Mn<sub>2</sub>Pt<sub>5</sub>Cd<sub>3</sub> in P4/mmm, #123 by r²SCAN -> largest atomic magnetic moment 4.02 Bohr magnetons, magnetisation μ<sub>0M</sub> 0.00 T, spin polarization ratio at the Fermi energy (absolute value) 0.00 %, energetic preference for ferromagnetism over the lowest-lying alternative ordering -118 meV per magnetic atom
VCo<sub>2</sub>Ru in Cmcm, #63 by r²SCAN -> largest atomic magnetic moment 1.30 Bohr magnetons, magnetisation μ<sub>0M</sub> 0.00 T, spin polarization ratio at the Fermi energy (absolute value) 0.00 %
CuMoO4 in C2/c by r2SCAN+U -> largest atomic magnetic moment 0.67 Bohr magnetons, magnetisation μ<sub>0M</sub> 0.12 T, energetic preference for ferromagnetism over the lowest-lying alternative ordering 1.9 meV per magnetic atom
MgMnGeO<sub>4</sub> in Pnma, #62 by r2SCAN+U -> largest atomic magnetic moment 4.24 Bohr magnetons, magnetisation μ<sub>0M</sub> 0.00 T, energetic preference for ferromagnetism over the lowest-lying alternative ordering -15 meV per magnetic atom
La<sub>3</sub>O<sub>3</sub>(O<sub>2</sub>)<sub>2</sub> in P2<sub>1</sub>/m, #11 by r²SCAN (remark: the magnetic order is undecided) -> largest atomic magnetic moment 0.42 Bohr magnetons, magnetisation μ<sub>0M</sub> 0.08 T, energetic preference for ferromagnetism over the lowest-lying alternative ordering 0.0 meV per magnetic atom
C15 TaCo<sub>2</sub> by r²SCAN -> largest atomic magnetic moment 1.52 Bohr magnetons, magnetisation μ<sub>0M</sub> 0.95 T, spin polarization ratio at the Fermi energy (absolute value) 28 %, energetic preference for ferromagnetism over the lowest-lying alternative ordering 35 meV per magnetic atom
Cu<sub>7</sub>V<sub>12</sub>O<sub>33</sub> in P-1, #2 by r2SCAN+U (remark: the magnetic order is undecided) -> largest atomic magnetic moment 0.33 Bohr magnetons, magnetisation μ<sub>0M</sub> 0.02 T, energetic preference for ferromagnetism over the lowest-lying alternative ordering 0.0 meV per magnetic atom
NaGd<sub>2</sub>Os<sub>5</sub>Si<sub>5</sub> in P4/nmm, #129 by r²SCAN (remark: the magnetic order is undecided) -> largest atomic magnetic moment 7.09 Bohr magnetons, magnetisation μ<sub>0M</sub> 0.74 T, spin polarization ratio at the Fermi energy (absolute value) 4 %, energetic preference for ferromagnetism over the lowest-lying alternative ordering 0.0 meV per magnetic atom